First-principles data

PbHg2ZnTe4 [P1] / PBE+D3(BJ) (remark: doubtful: it includes the strain energy of another functional's geometry) / energy relative to the Pmm2 order -29.03 meV/atom